With r²SCAN+rVV10, we obtain for BiTa2S7 (I4/mcm, No. 140) a calculated Eg of 0.00 eV.

Calculations on SbBr3Cl4 (C2/m, No. 12) with G0W0 with spin-orbit coupling yield a calculated Eg of 2.95 eV.